First-principles data

r2SCAN shifted to the HSE06 gap gives BaCuAs$_{2}$O$_{7}$ in P2$_{1}$/c a direct absorption edge (α = 1 μm⁻¹) of 4.40 eV, a computed onset–gap separation (E$_{onset}$ − E$_{gap}$) of 0.05 eV, a direct absorption edge (α = 10 μm⁻¹) of 4.44 eV, a 589 nm absorption coefficient due to k-conserving transitions of 0.00 per μm and a maximum theoretical PV efficiency for a 0.5-micrometer-thick absorber (direct absorption only) of 0.0 %.
r2SCAN+rVV10 shifted to the HSE06 gap gives ordered Na$_{0.5}$Li$_{0.5}$AgCl$_{2}$ in Pmn2$_{1}$ a direct absorption edge (α = 1 μm⁻¹) of 5.08 eV, a computed onset–gap separation (E$_{onset}$ − E$_{gap}$) of 2.26 eV, a direct absorption edge (α = 10 μm⁻¹) of 5.23 eV, a 589 nm absorption coefficient due to k-conserving transitions of 0.00 per μm and a maximum theoretical PV efficiency for a 0.5-micrometer-thick absorber (direct absorption only) of 0.0 %.
r2SCAN shifted to the HSE06 gap predicts that BaEr$_{4}$Si$_{5}$O$_{17}$ in P2$_{1}$/m (remark: 4f levels left out) has a direct absorption edge (α = 1 μm⁻¹) of 7.35 eV, a computed onset–gap separation (E$_{onset}$ − E$_{gap}$) of 0.70 eV, a direct absorption edge (α = 10 μm⁻¹) of 7.90 eV, a 589 nm absorption coefficient due to k-conserving transitions of 0.00 per μm and a maximum theoretical PV efficiency for a 0.5-micrometer-thick absorber (direct absorption only) of 0.0 %.
r2SCAN+rVV10 shifted to the HSE06 gap gives InICl$_{2}$ in P$\bar{1}$ a direct absorption edge (α = 1 μm⁻¹) of 3.62 eV, a computed onset–gap separation (E$_{onset}$ − E$_{gap}$) of 0.06 eV, a direct absorption edge (α = 10 μm⁻¹) of 3.88 eV, a 589 nm absorption coefficient due to k-conserving transitions of 0.00 per μm and a maximum theoretical PV efficiency for a 0.5-micrometer-thick absorber (direct absorption only) of 0.8 %.
r2SCAN+rVV10 shifted to the HSE06 gap predicts that Ba5Ga2Se8 in Cmce has a direct absorption edge (α = 1 μm⁻¹) of 2.97 eV, a computed onset–gap separation (E$_{onset}$ − E$_{gap}$) of 0.12 eV, a direct absorption edge (α = 10 μm⁻¹) of 3.66 eV, a 589 nm absorption coefficient due to k-conserving transitions of 0.00 per μm and a maximum theoretical PV efficiency for a 0.5-micrometer-thick absorber (direct absorption only) of 4.7 %.
r2SCAN+rVV10 shifted to the HSE06 gap predicts that C$_{16}$H$_{38}$I$_{2}$N$_{4}$O$_{2}$ in P$\bar{1}$ has a direct absorption edge (α = 1 μm⁻¹) of 4.84 eV, a computed onset–gap separation (E$_{onset}$ − E$_{gap}$) of 0.03 eV, a direct absorption edge (α = 10 μm⁻¹) of 6.35 eV, a 589 nm absorption coefficient due to k-conserving transitions of 0.00 per μm and a maximum theoretical PV efficiency for a 0.5-micrometer-thick absorber (direct absorption only) of 0.0 %.
r2SCAN shifted to the HSE06 gap predicts that β-Cu$_{2}$P$_{2}$O$_{7}$ in C2/m has a direct absorption edge (α = 1 μm⁻¹) of 4.34 eV, a computed onset–gap separation (E$_{onset}$ − E$_{gap}$) of 0.09 eV, a direct absorption edge (α = 10 μm⁻¹) of 4.63 eV, a 589 nm absorption coefficient due to k-conserving transitions of 0.00 per μm and a maximum theoretical PV efficiency for a 0.5-micrometer-thick absorber (direct absorption only) of 0.0 %.
r2SCAN+rVV10 shifted to the HSE06 gap predicts that Ca6PN2I3 in C2/m has a direct absorption edge (α = 1 μm⁻¹) of 3.10 eV, a computed onset–gap separation (E$_{onset}$ − E$_{gap}$) of 0.12 eV, a direct absorption edge (α = 10 μm⁻¹) of 3.40 eV, a 589 nm absorption coefficient due to k-conserving transitions of 0.00 per μm and a maximum theoretical PV efficiency for a 0.5-micrometer-thick absorber (direct absorption only) of 3.6 %.